First-principles data

| Crystal | Symmetry | System | Method | Relative volume change [%] |
|---|---|---|---|---|
| ZnV2O6 | Amm2 | at 8 GPa | r2SCAN | -9.716 |
| PtNi2Si4 | R-3m | at 6 GPa | r2SCAN | -3.033 |
| Al2CS | P-4m2 | at 6 GPa | r2SCAN | -4.363 |
| SrBi2HfO6 | R3 | at 6 GPa | HSE06 | -8.669 |
| Hf2GaSb3 | P-4m2 | at 6 GPa | r2SCAN | -5.207 |
| VAu | P4/nmm | at 16 GPa | r2SCAN | -7.207 |
| BiSeO | I4/mmm | at 6 GPa | HSE06 | -6.428 |
| B7N4P3 | I-4m2 | at 1.5 GPa | r2SCAN | -0.578 |